Crystal	Symmetry	Theory	Result
C1 N1 Ta1 Ti1	No. 160	PBEsol	density of states within about 0.4 eV of the Fermi level 0.327 states/eV per atom
Mg2 N4 Sr1 W1	No. 31	HSE06	calculated widest gap near the Fermi level 3.895 eV; calculated gap between filled and empty levels 3.895 eV